Computed values

Task: estimate the rev-vdW-DF2 result for Mo(110) with adsorbed MoN.
Answer: shortest Mo-Mo bond length at the adsorbate/surface interface 2.44 Å, shortest N-Mo distance (adsorbate N, surface Mo) 2.04 Å and Mo–N bond distance in the adsorbate 2.03 Å

Task: estimate the rev-vdW-DF2 result for the MoO(NH)(OH)Cl2 adsorbate on the mixed molybdenum/nitrogen termination of beta-Mo2N(001).
Answer: shortest Mo-Mo bond length at the adsorbate/surface interface 2.75 Å, shortest Cl-Mo distance (adsorbate Cl, surface Mo) 2.42 Å, shortest N-Mo distance (adsorbate N, surface Mo) 1.95 Å, shortest O-Mo distance (adsorbate O, surface Mo) 1.98 Å, longest Mo-Cl bond length in the adsorbate 2.65 Å and Mo–N bond distance in the adsorbate 1.94 Å